a Pca2_1 ZrO<sub>2</sub> (011) slab in vacuum (8 cation layers) (polar c direction, ε<sub>∥</sub> = -3% (biaxial), each 36 Å² cell carrying 1 extra OH⁻ on its positive surface and 1 extra H⁺ on its negative surface) was studied in r²SCAN+rVV10 (remark: not checked against measurements; it may have no barrier to the lower form; only metastable), where its polar displacement ratio u<sub>mid</sub>/u<sub>bulk</sub> (mid-film component along u<sub>bulk</sub>) equals 78 %, its magnitude of the in-plane relative cation–anion displacement in the middle of the slab equals 0.104 Å and its relative cation–anion displacement at the centre of the film (positive for cations shifted towards the positive surface) equals 0.223 Å.
a Pca2_1 Hf<sub>0.5</sub>Zr<sub>0.5</sub>O<sub>2</sub> (101) slab in vacuum (8 cation layers) (spontaneous polarization along c, Hf/Zr/Hf/Zr plane sequence, top and bottom surfaces each with 4 H<sub>2</sub>O added per 37 Å²) was studied in r²SCAN+rVV10 (remark: not checked against measurements; it may have no barrier to the lower form; only metastable), where its polar displacement ratio u<sub>mid</sub>/u<sub>bulk</sub> (mid-film component along u<sub>bulk</sub>) equals 59 %, its magnitude of the in-plane relative cation–anion displacement in the middle of the slab equals 0.172 Å and its relative cation–anion displacement at the centre of the film (positive for cations shifted towards the positive surface) equals 0.063 Å.